First-principles data

We ran rVV10 on Sr2CdI6 in P-31m (4.5 GPa) (remark: without LO-TO splitting) and found that its ω_max(Γ) is 170 cm⁻¹.